Calculations on the etch step (*O)2Si(CH3)2 + HF(g) + HF(g) → (*O)SiF(CH3)2 + *OH + HF(g) (HF breaking the Si-O back bond, with a second HF as the proton's relay) on non-crystalline SiO2 carrying 4.1 Si-CH3 moieties per nm² (central Si with r(Si–O) = 1.64, 1.65 Å and r(Si–C) = 1.84, 1.85 Å before reaction, scissile bond 1.65 Å, A_cell = 1.45 nm²) with RPBE//r2SCAN+rVV10 (remark: not checked against measurements; a better way to the gas may need less; may include the release of crowding strain; one patch of a glass that a learned potential made; one site of one small amorphous model) yield a desorption energy E_des of the volatile product of -0.13 eV.